Calculated properties

vacuum-separated HfO2 (101) slab containing 8 cation planes and constructed from the non-centrosymmetric orthorhombic structure (space group Pca2_1), polar c axis, -1.5% in-plane biaxial strain, 1 OH⁻ on the P+ face and 1 H⁺ on the P− face per 35 Å² by one-shot HSE06 on r2SCAN+rVV10 orbitals and geometries (remark: this method missed its lab check; sensitive to the arrangement of H; the k-mesh can miss a band edge) -> ionization energy from the bulk VBM at the positive polar surface 7.14 eV, ionisation potential from the bulk valence band maximum at the negatively polarised face 7.02 eV
a free-standing (010) film of 6 cation layers cut from polar orthorhombic (Pca21) Hf0.5Zr0.5O2, polar axis c, Hf and Zr in alternate planes, bare by HSE06 on r2SCAN+rVV10 geometries (remark: not checked against measurements; the k-mesh can miss a band edge) -> mean ionization potential (IP) of the top and bottom surfaces 8.11 eV, χ (mean of both faces) 2.86 eV, computed band-gap energy (counting any surface states) 5.2 eV
freestanding ZrO2 membrane with (001) faces and 6 cation layers, derived from the tetragonal P42/nmc polymorph, H2O adsorbed on both surfaces at 4 per 26 Å² each, indexed to lattice parameters 3.6, 3.6 and 5.2 Å by one-shot HSE06 on r2SCAN+rVV10 orbitals and geometries (remark: not checked against measurements; it may have no barrier to the lower form; some molecules are loosely bound and turn easily; sensitive to the arrangement of H; only metastable; the k-mesh can miss a band edge) -> mean ionization potential (IP) of the top and bottom surfaces 8.18 eV, χ (mean of both faces) 2.35 eV, computed band-gap energy (counting any surface states) 5.8 eV